Computed values

At the DFT (r2SCAN) level, monoclinic Sr2Sn3O8 (space group No. 12) shows a volume of 14.9 Å³ per atom.
According to G0W0@r2SCAN (with r2SCAN's spin-orbit coupling added), tetragonal Ag2AlBS4 (space group No. 82) has a calculated least direct gap by G0W0 with spin-orbit coupling of 3.58 eV and a calculated excess of the least direct gap over the band gap by G0W0 with spin-orbit coupling of 0.17 eV.
At the DFT (r2SCAN) level, an orthorhombic Pd2Tl(101) slab (space group No. 62) shows a surface energy of 0.99 J/m².
According to hybrid DFT (HSE06), Ag2CuAsS4 (space group I-4) has a calculated band gap of 1.35 eV.
According to r2SCAN+rVV10, tetragonal BaPd2Zn2 (space group No. 139) has a shear modulus of 21 GPa and a Young's modulus of 58 GPa.
According to hybrid DFT (HSE06), orthorhombic KNaGeO3 (space group No. 33) has a volume of 14.8 Å³ per atom.
According to DFT (r2SCAN), Li2CdCl4 (space group Imma) has a volume of 21.5 Å³ per atom.
According to DFT (r2SCAN), ZrRuSi (space group P-62m) has an elongation of the equilibrium shape of 1, a flatness of the equilibrium shape of 1.09, a mean surface energy of the equilibrium shape of 2.177 J/m², a formation energy of a 5 nm particle of -0.713 eV per atom and a sphericity of the equilibrium shape of 0.94.